Q: What does r2SCAN ΔSCF on HSE06 geometries give for an O atom (bonded to 2 Al at 1.75 to 1.91 Å and 1 In at 2.21 Å; 2.5 Å from the defect's centre; 0.9 Å into the amorphous Al2O3 from the interface) at an O vacancy (charge 0; 0.1 Å into the amorphous In3GaZn2O8 from the interface) in a stack of a-Al2O3 on a-In3GaZn2O8 (remark: atoms' shifts narrowly missed their lab check; one small model of the interface; not converged with the cell's size)?
A: The O 1s core-level shift with respect to the mean binding energy in the interior of a-Al2O3 without the defect is -0.52 eV.

Task: estimate the r2SCAN ΔSCF on r2SCAN+rVV10 geometries result for an O atom (bonded to 2 Ge of the surface) of reacted N2O (split into N2 (with no bond to the surface) and O (on Ge)) on Ge(100)-2×1 surface saturated with H–Ge–Ge–OH dimers, all oriented the same way within a row (adsorption density 0.78 nm⁻²) (remark: not checked against measurements; other products may be lower).
Answer: O 1s core-electron binding energy shift (ΔCEBE) relative to O bound to N in an isolated N2O molecule -6.93 eV, initial-state term of ΔE_B(O 1s) relative to O attached to N in N2O gas -2.81 eV and final-state effect on the O 1s core-electron binding energy shift from O bonded to N in gaseous N2O -4.12 eV

Task: estimate the LAK ΔSCF on r2SCAN geometries result for the O atom (of those within 4 Å) whose 1s level changes most at an O vacancy holding one H (charge -1; with two electrons trapped on metals) in amorphous In-Ga-Zn-O (In:Ga:Zn = 3:1:1) (remark: not checked against measurements; a learned potential made the glass; without the cell's charged background, about 0.2 eV higher per unit of positive charge; most sites may ionize in a larger cell; some sites aren't minima in HSE06; some sites include a lasting rearrangement of the glass; most sites are probably less stable than at charge +1).
Answer: average O 1s BE shift for the 3 sites with 3 In and 1 Ga nearest neighbors (vs. the O mean in the defect-free film) 0.22 eV, average O 1s BE shift for the 5 sites with 3 In and 1 Zn nearest neighbors (vs. the O mean in the defect-free film) -0.41 eV and mean shift in O 1s core-electron binding energy (ΔCEBE) across the 3 sites whose first coordination shell is 4 In, measured from the O average in the defect-free film -0.65 eV

Q: What does r2SCAN ΔSCF give for interstitial cobalt in α-Al2O3 (R-3c, no. 167) (charge -1, atom: O with 3 Al at 1.84 to 1.90 Å and 1 Co at 1.85 Å, 1.9 Å from the defect) (remark: such values missed their lab check)?
A: The O 1s binding energy shift with respect to the pristine bulk is -1.16 eV, the initial-state O 1s binding-energy shift with respect to the pristine crystal is -0.79 eV and the final-state contribution to the O 1s core-level shift relative to the perfect crystal is -0.37 eV.

Task: estimate the r2SCAN ΔSCF on r2SCAN+rVV10 geometries result for an O atom (in CH3O3Zn; bonded to O and Zn; accepting an H bond from O) of the adsorbed product of the step O-ZnMe* + O3 → O-Zn(OOOMe)* (earlier: ZnMe2 binds at O-H and loses Me as CH4) on α-cristobalite SiO2(101) with 4.9 Q³ silanols/nm² (adsorption density 0.61 nm⁻²) (remark: not checked against measurements; the product may have lower forms; less sure, as electrons probably drifted into a level that the hole pulls down).
Answer: O 1s binding energy shift relative to O bonded to O in gas-phase O3 -3.77 eV and final-state contribution to the O 1s core-level shift relative to O bonded to O in gas-phase O3 -1.72 eV

Q: What does r2SCAN ΔSCF give for a hydroxyl's O at interstitial H (charge +1) in amorphous In-Ga-Zn oxide (In:Ga:Zn = 1:1:2) (remark: a learned potential made the glass; without the cell's charged background, about 0.2 eV higher per unit of positive charge; some sites include a lasting rearrangement of the glass)?
A: The mean O 1s binding energy of the 3 sites bound to 1 In, 1 Ga and 1 Zn minus that of all O atoms in the defect-free film is 1.89 eV, the average O 1s BE shift for the 9 sites with 1 In and 2 Zn nearest neighbors (vs. the O mean in the defect-free film) is 1.51 eV and the mean shift in O 1s core-electron binding energy (ΔCEBE) across the 3 sites whose first coordination shell is 3 Zn, measured from the O average in the defect-free film is 1.46 eV.

Q: What does PBEsol ΔSCF on HSE06 geometries give for an O atom (bonded to 2 Si at 1.65 Å with an angle of 125°; 2.5 Å from the defect's centre; 1.4 Å into the Si0.75Ge0.25 from the interface) at interstitial H (charge 0; spin moment 1 μB; 0.6 Å into the amorphous SiO2 from the interface) in a stack of SiO2 on Si0.75Ge0.25(001) strained to Si (remark: atoms' shifts narrowly missed their lab check; one small model of the interface; the alloy is an ordered stand-in; the mean of any spin-split line; includes a wider rearrangement of the stack)?
A: The change in the same atom's O 1s binding energy on introducing the defect is 0.29 eV.

Task: estimate the HSE06 ΔSCF on r2SCAN+rVV10 geometries result for a surface O atom (bonded to 4 La; 0.7 Å below the adsorbate-free surface's top heavy atom) beside reacted SiHMe3 (split into C3H9Si (on O) and H (on La)) on pristine (0001) facet of hexagonal-phase La2O3 (adsorption density 0.83 nm⁻²) (remark: its lab check passed, but had no case like this; the substrate's O line converged slowly; other products may be lower; a little less sure, as it converged slowly).
Answer: O 1s binding energy shift relative to the substrate peak -0.01 eV

Q: What does LAK ΔSCF on r2SCAN geometries give for an O atom (of a hydroxyl; neighbours Zn at 2.00 Å (which has 3 O), In at 2.08 Å (6 O); H at 0.967 Å; 0.97 Å from the defect) at interstitial H (charge -1; as a hydroxyl; nearest metals Zn at 2.5 Å, In at 2.5 Å, Zn at 2.5 Å, In at 2.6 Å and Zn at 2.6 Å) in a-InGaZnO4 (cooling rate 3 K/ps) (remark: a learned potential made the glass; it may ionize in a larger cell; metals trap two of the electrons, and in HSE06 such forms are almost never as stable as charge +1; includes a lasting rearrangement of the glass; without the cell's charged background, about 0.2 eV higher per unit of positive charge)?
A: The O 1s binding energy relative to the average for oxygen in the defect-free film is 0.70 eV.

Task: estimate the PBEsol ΔSCF on HSE06 geometries result for an O atom (bonded to 3 Al at 1.70 to 1.95 Å; 3.8 Å from the defect's centre; 2.8 Å into the amorphous Al2O3 from the interface) at interstitial H (charge -1; 0.9 Å into the Si from the interface) in a stack of Al2O3/Si(001) (remark: atoms' shifts narrowly missed their lab check; one small model of the interface).
Answer: O 1s core-level shift with respect to the mean binding energy in the interior of a-Al2O3 without the defect -0.40 eV, initial-state component of the O 1s binding-energy shift, referenced to the average peak position inside the pristine a-Al2O3 -0.54 eV and ΔBE(O 1s), final-state component, w.r.t. avg. BE inside defect-free a-Al2O3 0.14 eV

Task: estimate the PBEsol ΔSCF on HSE06 geometries result for an O atom (bonded to 3 Al at 1.75 to 2.01 Å; 3.2 Å from the defect's centre; 3.0 Å into the amorphous Al2O3 from the interface) at an O vacancy with added S (charge +2; 5.6 Å into the amorphous Al2O3 from the interface) in a stack of amorphous Al2O3 on amorphous InGaZnO4 (remark: atoms' shifts narrowly missed their lab check; one small model of the interface; includes a wider rearrangement of the stack).
Answer: change in the same atom's O 1s binding energy on introducing the defect 0.43 eV, O 1s core-level shift in the initial-state approximation, with respect to the same atom in the absence of the defect 0.58 eV and final-state term of ΔE_B(O 1s) relative to the same atom in the defect-free model -0.15 eV

Q: What does LAK ΔSCF on r2SCAN geometries give for an O atom (of a hydroxyl; neighbours In at 2.22 Å (which has 6 O), In at 2.24 Å (4 O), In at 2.46 Å (6 O); H at 1.004 Å; 1.0 Å from the defect) at interstitial H (charge -1; as a hydroxyl; nearest metals In at 2.5 Å, In at 2.6 Å, In at 2.7 Å, In at 2.8 Å and In at 2.9 Å) in am-In2O3 (remark: a learned potential made the glass; it may ionize in a larger cell; metals trap two of the electrons, and in HSE06 such forms are almost never as stable as charge +1; includes a lasting rearrangement of the glass; without the cell's charged background, about 0.2 eV higher per unit of positive charge)?
A: The O 1s binding energy relative to the average for oxygen in the defect-free film is 1.58 eV.

Task: estimate the RPBE ΔSCF on r2SCAN+rVV10 geometries result for an O atom (in NO2; bonded to N, and to Cu of the surface; one of 2 alike) of reacted HNO3 (split into NO2 (on Cu) and OH (on Cu)) on bare Cu(111) (coverage 1.14 per nm²) (remark: not checked against measurements; other products may be lower).
Answer: O 1s binding energy shift relative to O bonded to N in gas-phase HNO3 (work function of the adsorbate-free surface added) -4.23 eV

Task: estimate the PBEsol ΔSCF on r2SCAN geometries result for P on Si's site next to Ti on Hf's site in HfSiO4 (I41/amd) (charge +1, atom: O with 1 P at 1.53 Å, 1 Hf at 2.18 Å and 1 Ti at 2.43 Å, 1.5 Å from the defect) (remark: such values missed their lab check).
Answer: O 1s binding energy shift with respect to the pristine bulk 1.03 eV

Task: estimate the LAK ΔSCF on r2SCAN geometries result for an O atom (neighbours In at 2.11 Å (which has 6 O), In at 2.11 Å (5 O), In at 2.20 Å (6 O)) in amorphous In-Zn oxide (In:Zn = 2:1) (defect-free, quenched sample 4) (remark: not checked against measurements; a learned potential made the glass).
Answer: O 1s binding energy relative to the average for oxygen in the defect-free film 0.05 eV

Q: What does r2SCAN ΔSCF on HSE06 geometries give for an O atom (bonded to 3 Al at 1.79 to 1.80 Å; 2.0 Å from the defect's centre; 3.0 Å into the amorphous Al2O3 from the interface at the Si face (0001) of 4H-SiC) at interstitial H (charge -1; 2.9 Å into the amorphous Al2O3 from the interface at the Si face (0001) of 4H-SiC) in a stack of Al2O3/4H-SiC(0001) (remark: atoms' shifts narrowly missed their lab check; one small model of the interface; includes a wider rearrangement of the stack)?
A: The O 1s core-level shift with respect to the mean binding energy in the interior of a-Al2O3 without the defect is -2.36 eV.